{"formula": "unsupported 2-cation-layer HfO2 (-111) slab cleaved from the monoclinic P21/c phase", "case": "bare", "xc": "HSE06 on r2SCAN+rVV10 geometries", "remark": "not checked against measurements", "surface energy (mean of both faces) [J/m²]": 1.09, "energy relative to the bulk monoclinic (P21/c) phase [meV per cation]": 743.8, "magnitude of the difference between its faces' vacuum levels [eV]": 0.00}
{"formula": "unsupported 16-cation-layer ZrO2 (110) slab cleaved from the monoclinic P21/c phase", "case": "bare", "xc": "one-shot HSE06 on r2SCAN+rVV10 orbitals and geometries", "remark": "not checked against measurements", "surface energy (mean of both faces) [J/m²]": 1.37, "energy relative to the bulk monoclinic (P21/c) phase [meV per cation]": 206.5}